Calculated properties

When the (010) surface of PtPdSe4 (P21/c) (8.9 Å film) is calculated with PBEsol, the average distance from each atom to its closest neighbor is 2.383 Å, the slab thickness between the outermost nuclei is 7.736 Å and the minimum distance between any two atoms is 2.364 Å.
When a neutral Zn vacancy in MgCaZnO3 (P3m1) (24-atom cell) is calculated with PBEsol, the total spin magnetic moment of the cell is 2 μ_B and the maximum local spin moment is 0.372 μ_B.
We ran PBEsol on the (001) face of altaite (PbTe) (d_slab = 9.6 Å) and found that its average distance from each atom to its closest neighbor is 3.133 Å, its slab thickness between the outermost nuclei is 6.375 Å and its minimum distance between any two atoms is 3.080 Å.
We ran PBEsol on the (110) tetragonal Co₂Ga₃Ir surface (P4/mmm, no. 123) (d_slab = 4.1 Å) and found that its average distance from each atom to its closest neighbor is 2.483 Å, its slab thickness between the outermost nuclei is 2.518 Å and its minimum distance between any two atoms is 2.447 Å.
We ran optB88-vdW on tetragonal CdMoO₆Te (P4̄2₁m, no. 113) and found that its harmonic average of the effective mass of holes over crystal directions is 1.851 m_0.
When the (112̄0) trigonal Cd₂SSe surface (P3m1, no. 156) (d_slab = 8.6 Å) is calculated with HSEsol, the calculated E_gap is 2.5 eV.
We ran RPBE on a two-dimensional crystal of H₂MnO₂ and found that its E_vac − E_CBM is 1.1 eV.
When the (110) orthorhombic NiPt₃S₄ surface (Pmmm, no. 47) (d_slab = 9.0 Å) is calculated with PBE, the E_vac − E_CBM is 5.1 eV.
We ran LDA on tetragonal Bi₂LaSe₄Y (P4/mmm, no. 123) (remark: doubtful) and found that its average DOS within approximately ±0.4 eV of the Fermi level is 0.583 states/eV per atom.
We ran PBEsol+D3(BJ) on a gold-on-copper substitution (site 1 of 2) in tetragonal AgCu₃ (P4/mmm, no. 123) (biaxial ε∥ = -2% on (001), 16.7% Au) and found that its average DOS within approximately ±0.4 eV of the Fermi level is 0.286 states/eV per atom.
When the (110) rock-salt BaS surface (d_slab = 4.4 Å) is calculated with PBE0@PBE, the calculated E_gap is 4.0 eV. Experiment gives bulk BaS (NaCl type, Fm-3m) a band gap of 3.81 eV (single crystal, 2 K, indirect, X conduction band to Gamma valence band).
We ran HSE06@PBE on In5GaSe6 (Cm) and found that its calculated E_gap is 0.9 eV.